Calculated properties

* trigonal C2SiTaZr2 (space group P3m1, No. 156): PET-OMat-S (machine-learned potential) atomic volume 14.4 A^3/atom
* monoclinic GeSi5W3 (space group Cm, No. 8): revTPSS (remark: doubtful: it includes the strain energy of another functional's geometry) enthalpy of formation -0.43 eV/atom
* orthorhombic O4SnTi (space group Pnc2, No. 30): GGA-PBE wavenumber of the lowest-lying optical phonon at the Brillouin zone centre (negative if imaginary) 143.0 cm^-1, direction-averaged optical dielectric constant 5.591, direction-averaged n(0) 2.365
* rhombohedral manganese metastannate (MnSnO3) (space group R3c, No. 161): SevenNet-l3i5 (machine-learned potential) G_H 60.36 GPa, Young's modulus E in the Hill approximation 159.9 GPa